formula	symmetry	system	theory	remark	density of states within about 0.4 eV of the Fermi level [states/eV per atom]
Ga2Zn3Sr	P6/mmm, #191	V_Ga[0] defect, simulation box of 36 atoms	DFT (r2SCAN)	-	0.304
LaZn2GaGe	Cmme	-	SOGGA	-	0.252
Ti2NbHfO8	Pmm2, #25	P_O defect (site 8 of 8), substitution level 1/16	r²SCAN+D3(BJ)	-	0.251
Zn11NiHf	P-1, #2	V_Zn[0] defect (next to 2 Ni and 8 Zn), simulation box of 26 atoms	hybrid DFT (HSE06)	-	0.284
Pd5PtAs	P4/mmm, #123	Ga_As defect, substitution level 1/4	optB86b-vdW	-	0.907
RhCr2N	P-6m2, #187	-	DFT (PBEsol)	-	0.860
1T-silicon ditelluride	-	Cd_Si defect, substitution level 1/9	rev-vdW-DF2	doubtful	0.443
In2Ir3Zr2	R-3m, #166	-	r²SCAN+SOC	-	0.306